{"compound": "SrAgSn", "space_group": "Imm2", "method": "r2SCAN", "E_form [eV/atom]": -0.58}
{"compound": "cubic Laves phase SmRh₂", "method": "r2SCAN", "Sm 5d projected DOS at the Fermi level (states/eV per Sm atom)": 0.29, "Rh 4d projected DOS at the Fermi level (states/eV per Rh atom)": 0.45}
{"compound": "Ba6Sb2PN", "space_group": "P21/c", "method": "r²SCAN+rVV10 shifted to the HSE06 gap", "computed excess of the optical onset over the energy gap [eV]": 0.44, "lowest photon energy with direct absorption coefficient α_dir ≥ 10 μm⁻¹ [eV]": 2.28, "α at 589 nm (direct transitions only) [per μm]": 5.7, "ideal solar cell efficiency for a 0.5 μm thick absorber with direct absorption only [%]": 21.2}
{"compound": "CaAuGa₄", "space_group": "Cmcm", "method": "r2SCAN", "unscreened plasma energy of the conduction electrons [eV]": 4.89, "lowest of the three principal unscreened plasma energies [eV]": 4.30, "lowest plasmon energy [eV]": 13.10, "−Re(ε)/Im(ε) at a wavelength of 633 nm": 0.46, "percentage of solar radiation absorbed by an opaque slab [%]": 29, "light transmittance τv of a 10 nm layer [%]": 16}